| crystal | case | method | remark | zirconium-91 principal hyperfine coupling (smallest in magnitude) [MHz] | intermediate-magnitude principal value of the ⁹¹Zr hyperfine tensor [MHz] | ⁹¹Zr principal hyperfine coupling constant of largest magnitude [MHz] |
|---|---|---|---|---|---|---|
| baddeleyite (ZrO2) | H–N complex (H_{i}–N_{O}), charge -1, spin 1/2, on the O site with 3 Zr at a mean 2.09 Å, about C1 symmetry, nucleus: Zr with 7 O at 2.05 to 2.30 Å, 5.77 Å from the atom with the most spin | hybrid DFT (HSE06) | hardly checked against measurements for such a metal; this charge is never the stable one; much of the isotropic part may be the PAW potential's error; the isotropic part is numerically unsure by about 3 MHz; the orbital term is left out, and may be large; the isotropic part lacks core polarization | -5.74 | -6.86 | -7.40 |